Computed values

## Ni4CuAl2 (P21/m, no. 11)
r²SCAN results
volume-normalized absorption cross section of a small nanosphere in water (400–700 nm): 22 μm²/μm³
volume-normalized absorption cross section of a small nanosphere in water (700–1350 nm): 5.2 μm²/μm³

## Pd6Zn5Si (Immm, no. 71)
r²SCAN results
L* value: 78
CIE 1976 a* coordinate: 4
b* (CIELAB color): 13
C* value in CIELAB color space: 13

## La2Ru5B4 (Fmmm, no. 69)
r²SCAN results
absorptive part of the interband relative permittivity at 3 eV: 14
absorptive part of the interband relative permittivity at 5 eV: 9.8

## Gd8CrTe13Cl (Cmc21, no. 36)
r2SCAN+rVV10 results
Vzz(Cr): -1.92 ×10²¹ V/m²
EFG asymmetry parameter η at the Cr site: 0.16
Cr NQCC (absolute value): 6.98 MHz
highest NQR transition frequency for Cr: 3.50 MHz
Vzz(Cl): 3.27 ×10²¹ V/m²
EFG asymmetry parameter η at the Cl site: 0.88

## Co5RhTe12 (C2/m, no. 12)
r2SCAN+rVV10 results
N(EF): 0.45 per eV per atom

## SrCo3Si7 (R-3c, no. 167)
r²SCAN results
average atomic basin volume of strontium from Bader analysis: 14.4 Å3
average atomic basin volume of cobalt from Bader analysis: 13.1 Å3
average atomic basin volume of silicon from Bader analysis: 13.9 Å3

## Ti4InGeC2 (P-6m2)
r²SCAN results
number of electrons in occupied 3d states per Ti atom: 2.8
barycentre of the filled part of the Ti 3d band referenced to the Fermi energy: -2.50 eV
number of electrons in occupied 5s states per In atom: 1.2
barycentre of the filled part of the In 5s band referenced to the Fermi energy: -5.57 eV
number of electrons in occupied 5p states per In atom: 2.3
barycentre of the filled part of the In 5p band referenced to the Fermi energy: -2.97 eV

## Ta2Nb (P-3m1, no. 164)
r²SCAN results
optical dielectric constant (real part, 633 nm): -3.9
imaginary part of the relative permittivity at 633 nm: 9.6

## V4Ru4Pt5 (I4/m, no. 87)
r²SCAN results
N(EF): 0.77 per eV per atom

## YAg5Cl8 (I-4, no. 82)
r²SCAN results
number of electrons in occupied 4d states per Ag atom: 9.9
centroid of the occupied Ag 4d PDOS (E_VBM = 0): -2.05 eV
number of electrons in occupied 4d states per Y atom: 1.6
number of electrons in occupied 3p states per Cl atom: 5.5
centroid of the occupied Cl 3p PDOS (E_VBM = 0): -3.12 eV

## Rb2PuHCl6 (P-1, no. 2)
r2SCAN+rVV10 shifted to the HSE06 gap results
lowest photon energy with direct absorption coefficient α_dir ≥ 1 μm⁻¹: 4.00 eV
calculated excess of the optical onset over the energy gap: 0.35 eV
lowest photon energy with direct absorption coefficient α_dir ≥ 10 μm⁻¹: 6.34 eV
coefficient of direct absorption for 589 nm light: 0.00 per μm
theoretical maximum power conversion efficiency of a 0.5 μm thick solar cell from direct absorption: 0.1 %

## La8ZnAl2 (Immm)
r²SCAN results
dNN(La–La): 2.90 Å
shortest La–Al bond length: 3.31 Å
shortest La–Zn bond length: 3.34 Å